Computed values

| compound | symmetry | method | result |
|---|---|---|---|
| FeCo3Cu2 | P2/m | PBEsol+DMFT | calculated band gap 0.0 eV |
| Y3C2 | R-3m | rVV10 | density of states within about 0.2 eV of the Fermi energy 0.372 states/eV per atom; C11 157.0 GPa; C12 45.26 GPa; C13 12.45 GPa; C33 84.77 GPa; C44 0.02 GPa |